First-principles data

Q: What does DFT (r2SCAN) give for an In atom (bonded to 6 O; 3.82 Å from the defect) at an O vacancy holding two H (charge 0; as two H on metals; the missing O was bonded to 1 In, 1 Ga and 1 Zn; nearest metals Zn at 2.1 Å, In at 2.1 Å, Zn at 2.7 Å, Ga at 3.0 Å and Ga at 3.1 Å) in amorphous phase of InGaZnO$_{4}$ (3 K/ps quench) (remark: such values missed their lab check, which had only other elements; a learned potential made the glass; the sign means little, as η is near 1)?
A: The quadrupole coupling constant C_Q of ¹¹⁵In is 181 MHz and the EFG asymmetry parameter η is 0.91.

Task: estimate the r2SCAN with semicore states result for an In atom (bonded to 6 O at 2.08 to 2.61 Å) in In-Ga-Zn oxide (amorphous, 5:1:6 metal atomic ratio) (sample 1, generated by quenching, no defect introduced) (remark: such values missed their lab check, which had only other elements; a learned potential made the glass).
Answer: quadrupole coupling constant C_Q of ¹¹⁵In 355 MHz

Q: What does r2SCAN with semicore states give for an In atom (bonded to 6 O at 2.11 to 2.47 Å) in amorphous In-Ga-Zn oxide (In:Ga:Zn = 4:1:1) (defect-free, quenched sample 1) (remark: such values missed their lab check, which had only other elements; a learned potential made the glass)?
A: The quadrupole coupling constant C_Q of ¹¹⁵In is -198 MHz.

Q: What does HSE06 on r2SCAN geometries give for an In atom (with a share of the trapped electrons; neighbours O at 2.19, 2.20, 2.23 and 2.25 Å; nearest metal In at 2.89 Å; 4.91 Å from the defect) at interstitial H (charge -1; as a hydroxyl; nearest metals Ga at 2.4 Å, Ga at 2.7 Å, In at 2.7 Å, Ga at 2.8 Å and Ga at 3.1 Å) in amorphous In-Ga-Zn oxide (In:Ga:Zn = 2:1:1) (remark: such values missed their lab check, which had only other elements; a learned potential made the glass; the structure isn't a minimum in HSE06; it may ionize in a larger cell; metals trap two of the electrons, and in HSE06 such forms are almost never as stable as charge +1)?
A: The quadrupole coupling constant C_Q of ¹¹⁵In is -240 MHz and the EFG asymmetry parameter η is 0.86.

Task: estimate the r2SCAN with semicore states result for an In atom (bonded to 6 O at 2.07 to 2.31 Å) in In-Ga-Zn oxide (amorphous, 5:1:3 metal atomic ratio) (sample 1, generated by quenching, no defect introduced) (remark: such values missed their lab check, which had only other elements; a learned potential made the glass).
Answer: quadrupole coupling constant C_Q of ¹¹⁵In 237 MHz

Task: estimate the r2SCAN with semicore states result for an In atom (bonded to 6 O at 2.03 to 2.39 Å) in amorphous In2O3 (defect-free, quenched sample 3) (remark: such values missed their lab check, which had only other elements; a learned potential made the glass).
Answer: quadrupole coupling constant C_Q of ¹¹⁵In -339 MHz

Q: What does HSE06 on r2SCAN geometries give for an In atom (bonded to 7 O; to 5 O without the defect; 3.96 Å from the defect) at an O vacancy holding two H (charge 0; as two H on metals; the missing O was bonded to 3 In and 1 Zn; nearest metals In at 2.1 Å, In at 2.2 Å, Zn at 2.3 Å, In at 3.1 Å and In at 3.2 Å) in In-Ga-Zn oxide (amorphous, 10:1:1 metal atomic ratio) (remark: such values missed their lab check, which had only other elements; a learned potential made the glass; the sign means little, as η is near 1)?
A: The quadrupole coupling constant C_Q of ¹¹⁵In is -187 MHz.

Q: What does DFT (r2SCAN) give for an In atom (bonded to 6 O at 2.10 to 2.38 Å) in amorphous In-Ga-Zn oxide (In:Ga:Zn = 3:1:2) (defect-free, quenched sample 4) (remark: such values missed their lab check, which had only other elements; a learned potential made the glass)?
A: The quadrupole coupling constant C_Q of ¹¹⁵In is -246 MHz and the EFG asymmetry parameter η is 0.66.

Q: What does DFT (r2SCAN) give for an In atom (bonded to 5 O; 3.38 Å from the defect) at interstitial H (charge -1; as H on metal; nearest metals Zn at 1.6 Å, Zn at 1.7 Å, Zn at 2.4 Å, Zn at 2.6 Å and Zn at 3.1 Å) in a-In-Zn-O (cation ratio In:Zn = 1:5) (remark: such values missed their lab check, which had only other elements; a learned potential made the glass; usually not the lowest form at this charge)?
A: The quadrupole coupling constant C_Q of ¹¹⁵In is -298 MHz and the EFG asymmetry parameter η is 0.74.

Q: What does LAK on r2SCAN geometries give for an In atom (bonded to 5 O at 2.06 to 2.15 Å) in In-Ga-Zn oxide (amorphous, 1:1:4 metal atomic ratio) (sample 4, generated by quenching, no defect introduced) (remark: such values missed their lab check, which had only other elements; a learned potential made the glass)?
A: The quadrupole coupling constant C_Q of ¹¹⁵In is 199 MHz.

Task: estimate the HSE06 on r2SCAN geometries result for an In atom (bonded to 6 O at 2.09 to 2.30 Å) in In-Ga-Zn oxide (amorphous, 2:2:1 metal atomic ratio) (sample 3, generated by quenching, no defect introduced) (remark: such values missed their lab check, which had only other elements; a learned potential made the glass).
Answer: quadrupole coupling constant C_Q of ¹¹⁵In -144 MHz

Q: What does DFT (r2SCAN) give for an In atom (bonded to 5 O; 3.43 Å from the defect) at an O vacancy holding two H (charge 0; as two H on metals; the missing O was bonded to 2 In, 1 Ga and 1 Zn; nearest metals Zn at 1.9 Å, In at 2.2 Å, Ga at 2.3 Å, In at 2.6 Å and Zn at 3.1 Å) in In-Ga-Zn oxide (amorphous, 2:1:2 metal atomic ratio) (remark: such values missed their lab check, which had only other elements; a learned potential made the glass; includes a lasting rearrangement of the glass)?
A: The quadrupole coupling constant C_Q of ¹¹⁵In is 307 MHz and the EFG asymmetry parameter η is 0.48.

Q: What does LAK on r2SCAN geometries give for an In atom (bonded to 6 O at 2.11 to 2.31 Å) in a-In-Zn-O (cation ratio In:Zn = 1:1) (sample 3, generated by quenching, no defect introduced) (remark: such values missed their lab check, which had only other elements; a learned potential made the glass; the sign means little, as η is near 1)?
A: The quadrupole coupling constant C_Q of ¹¹⁵In is 164 MHz.

Q: What does LAK on r2SCAN geometries give for an In atom (bonded to 5 O at 2.01 to 2.44 Å) in a-In-Ga-O (cation ratio In:Ga = 1:1) (sample 1, generated by quenching, no defect introduced) (remark: such values missed their lab check, which had only other elements; a learned potential made the glass)?
A: The quadrupole coupling constant C_Q of ¹¹⁵In is 178 MHz.

Q: What does LAK on r2SCAN geometries give for an In atom (neighbours O at 2.07, 2.22, 2.27, 2.27 and 2.37 Å; H at 1.73 Å; nearest metal Zn at 2.90 Å; 1.73 Å from the defect) at an O vacancy holding one H (charge -1; as H on metal; the missing O was bonded to 3 In and 1 Zn; nearest metals In at 1.7 Å, Zn at 2.0 Å, Zn at 2.2 Å, Zn at 2.7 Å and Zn at 3.0 Å) in amorphous In-Zn oxide (In:Zn = 1:3) (remark: such values missed their lab check, which had only other elements; a learned potential made the glass; it may ionize in a larger cell; metals trap two of the electrons, and in HSE06 such forms are almost never as stable as charge +1)?
A: The quadrupole coupling constant C_Q of ¹¹⁵In is -421 MHz and the EFG asymmetry parameter η is 0.07.

Q: What does HSE06 on r2SCAN geometries give for an In atom (neighbours O at 2.05, 2.07, 2.14, 2.17 and 2.32 Å; nearest metal Ga at 3.02 Å; 2.72 Å from the defect) at interstitial H (charge +1; as a hydroxyl; nearest metals Zn at 2.3 Å, Zn at 2.4 Å, In at 2.7 Å, In at 2.8 Å and Ga at 2.9 Å) in In-Ga-Zn oxide (amorphous, 4:2:3 metal atomic ratio) (remark: such values missed their lab check, which had only other elements; a learned potential made the glass; the structure isn't a minimum in HSE06; includes a lasting rearrangement of the glass)?
A: The quadrupole coupling constant C_Q of ¹¹⁵In is 199 MHz and the EFG asymmetry parameter η is 0.67.